Calculated properties

Cs$_{3}$GdI$_{2}$Cl$_{4}$ (#15) by DFT-PBE => net moment 0.70 μB/atom
LaMn$_{6}$VO$_{12}$ (#148) by DFT-r2SCAN => net moment 1.30 μB/atom